Calculated properties

DD-PBE0 on HSE06 geometries predicts that a defect pair of a Sr-on-Hf substitution and a N-on-O substitution in monoclinic HfO₂ (charge +2, spin 1/2, on the O site with 3 Hf at a mean 2.08 Å, about C1 symmetry, nucleus: Sr with 7 O at 2.27 to 3.03 Å and 1 N at 2.99 Å, part of the defect, 2.99 Å from the atom with the most spin) has a quadrupole coupling eQVzz/h of ⁸⁷Sr of 135 MHz and a net spin on the atom (in its Voronoi cell) of 0.001 electrons.